{"formula": "Zn3AsBrCl2", "sg": "Pm", "xc": "B1WC", "remark": "doubtful: it includes the strain energy of another functional's geometry", "enthalpy of mixing ΔH_mix from the Pm end members Zn3AsCl3 and Zn3AsBr3 [meV per atom]": 6.808}